Simulation summary

[r2SCAN+rVV10 with HSE06 band edges] rhombohedral GeTe(11-20)/rhombohedral LaSb5O12(10-14) junction: valence band offset ΔEv (positive if lower in LaSb5O12) = 3.42 eV, conduction band offset ΔEc (positive if lower in LaSb5O12) = -0.58 eV
[dielectric-dependent PBE0] interface between a-In0.6Ti0.4O1.7 and GaN (remark: a learned potential made the glass): theoretical Eg of the dielectric = 4.086 eV
[r2SCAN] GaN(0001)/NiGe interface: interfacial energy = 1.71 J/m²
[r2SCAN+rVV10 with HSE06 band edges] trigonal SnS2(0001)/monoclinic PbTi3O7(001) junction: valence band offset ΔEv (positive if lower in PbTi3O7) = -0.89 eV, conduction band offset ΔEc (positive if lower in PbTi3O7) = -1.89 eV
[r2SCAN with HSE06 band edges] a-HfSiO4 with a CoV overlayer (remark: a learned potential made the glass; doubtful): Schottky barrier Φp = 4.625 eV
[r2SCAN+rVV10 with HSE06 band edges] P-4m2 AlInAs2(001) [zincblende (100)] on Fm-3m NiO(100): valence band offset ΔEv (positive if lower in NiO) = 1.49 eV, conduction band offset ΔEc (positive if lower in NiO) = -1.74 eV
[r2SCAN with HSE06 band edges] AlGaN2(0001)/WN interface (remark: this method failed its lab check): Schottky barrier Φn = 0.80 eV, Schottky barrier Φp = 3.38 eV
[r2SCAN+rVV10] cubic Mg2Ge(110) with a tetragonal Zr3GeO8(101) overlayer: interfacial work of separation = 1.95 J/m², minimum distance across the interface d_min = 1.94 Å
[r2SCAN] crystalline W3TaC4 on amorphous ZrO2 with 4.5 O/nm² between them (remark: a learned potential made the glass): workfunction of the detached gate metal = 5.281 eV
[r2SCAN with HSE06 band edges] GaN(10-10)/MoIr interface (remark: this method failed its lab check): Schottky barrier Φn = 1.04 eV, Schottky barrier Φp = 2.11 eV
[r2SCAN with HSE06 band edges] AlGaN2(10-10)/Ti3Rh5 interface (remark: this method failed its lab check): Schottky barrier Φn = 2.07 eV, Schottky barrier Φp = 2.12 eV
[r2SCAN+rVV10] Pm-3m HoRh(110) on R-3m KErS2(10-14) (remark: this method failed a lab check: work of separation): interfacial work of separation = 1.03 J/m²
[r2SCAN+rVV10] Ru(0001) on C-ended WC(0001) (tungsten carbide structure): interfacial work of separation = 6.41 J/m², W_adh (upper limit 2 × metal surface energy) = 6.41 J/m², wetting angle θ = 13 degrees, metal–substrate distance = 1.48 Å
[r2SCAN with HSE06 band edges] a-HfO2 with a largely disordered Sc3Ru overlayer, with 7 interfacial O atoms per nm² (remark: a learned potential made the glass; doubtful): Schottky barrier Φp = 4.608 eV
[r2SCAN+rVV10 with HSE06 band edges] orthorhombic Ba2In2O5(100) covered by hexagonal Hf(10-11) (remark: this method failed a lab check: a barrier's change between two metals on one substrate): Schottky barrier Φn = -0.50 eV, Schottky barrier Φp = 2.67 eV
[r2SCAN] ZnO(0001)/YGa2 interface: interfacial energy = -2.55 J/m²
[r2SCAN] lanthanum impurity on the Si site at the Si(001)/SiO2 interface, structural model including a dimer, 1.69×10¹⁴ cm⁻² (remark: energies inside the insulator are largely the cost of charging the slab; a lone dopant may differ; an idealized interface; this method failed its lab check): relative energy (Si site in bulk-like SiO2 vs. main interface site) = 3.24 eV
[r2SCAN] Si(111)/YPt3 interface: interfacial energy = 0.12 J/m²
[r2SCAN+rVV10] tetragonal La2O2Te(101) with a tetragonal Ta3B2(100) overlayer (remark: this method failed a lab check: work of separation): interfacial work of separation = 1.75 J/m²
[r2SCAN+rVV10 with HSE06 band edges] SrMoO4(112) (scheelite type) with an In(101) overlayer: Schottky barrier Φn = 0.87 eV
[r2SCAN+rVV10] hexagonal Ba4Ta2O9(0001) with a cubic Ag(100) overlayer (remark: this method failed a lab check: work of separation): interfacial work of separation = 0.28 J/m²
[r2SCAN+rVV10 with HSE06 band edges] rhombohedral RbErO2(10-14)/tetragonal ThCl4(100) junction (remark: 4f levels left out): valence band offset ΔEv (positive if lower in ThCl4) = 3.72 eV, conduction band offset ΔEc (positive if lower in ThCl4) = 3.73 eV
[dielectric-dependent PBE0] interface between a-Al2Si2O7 and GaN (remark: a learned potential made the glass): theoretical Eg of the dielectric = 8.555 eV
[r2SCAN] a-HfO2 with a largely disordered RuTl overlayer, with 2 interfacial O atoms per nm² (remark: a learned potential made the glass; this method failed its lab check): effective work function = 4.658 eV
[HSE06 + SOC] Ga0.6875In0.3125P/In0.4375Al0.125Ga0.4375P interface, (110) orientation, at the in-plane lattice constant of GaAs: conduction band offset ΔEc (positive if lower in Ga0.6875In0.3125P) = 0.090 eV, valence band offset ΔEv (positive if lower in In0.4375Al0.125Ga0.4375P) = 0.106 eV, theoretical band gap Eg of Ga0.6875In0.3125P = 1.924 eV, theoretical band gap Eg of In0.4375Al0.125Ga0.4375P = 2.121 eV
[r2SCAN with HSE06 band edges] largely disordered NbNi on amorphous ZrO2 (remark: a learned potential made the glass; doubtful): Schottky barrier Φp = 3.98 eV
[r2SCAN with HSE06 band edges] CdS(0001)/Ba interface (remark: this method failed a lab check: a barrier's change between two contacts on one III–V crystal; this method failed a lab check: a barrier's change between two nitrides or other such compounds on Si or Ge): Schottky barrier Φn = -0.33 eV, Schottky barrier Φp = 2.49 eV
[r2SCAN+rVV10 with HSE06 band edges] ML arsenene/NbS2 interface (remark: this method failed a lab check: a barrier's change between two contacts, against spectra): Schottky barrier Φn = 1.882 eV, Schottky barrier Φp = 0.223 eV
[HSE06] Si→As substitution at the WSi2(110)/Si(111) junction interface, 1.95×10¹⁴ cm⁻² (remark: the contact is strongly strained; an idealized interface; the same calculation in r2SCAN failed its lab check): energy with respect to the main interfacial site when replacing Si in the silicon interior = 0.63 eV, substitutional impurity energy in the third atomic plane of silicon, referenced to the principal interface site = 0.47 eV, E(Si site, 2nd atomic layer of Si) − E(main interface site) = 0.00 eV, relative energy (Si site in bulk-like WSi2 vs. main interface site) = 1.43 eV
[r2SCAN+rVV10] tetragonal HgCdTe2(100) [zincblende (110)] with a tetragonal TiSb2(101) overlayer (remark: this method failed a lab check: work of separation): interfacial work of separation = 0.78 J/m²
[r2SCAN+rVV10 with HSE06 band edges] cubic CdTe(110)/tetragonal CuGaSe2(110) junction: valence band offset ΔEv (positive if lower in CuGaSe2) = -0.24 eV, conduction band offset ΔEc (positive if lower in CuGaSe2) = -0.31 eV
[r2SCAN+rVV10] monoclinic ZnAs2(100) with a cubic ScPt3(100) overlayer (remark: this method failed a lab check: work of separation): interfacial work of separation = 2.48 J/m²